compound, case, functional, Mo–O(leaving group) distance [Å]
first intermediate species in the mechanism by which H2PO4⁻ splits the Mo–O linkage of MoO2(OH)–OMoO2OH (a molecular cluster model of MoO3) in water, "3 further explicit waters, etchant at 1 mol/L, a path on which the metal first binds the new group; at this point: with the bond whole and a new group other than water on the metal", B3LYP-D4/C-PCM, 1.897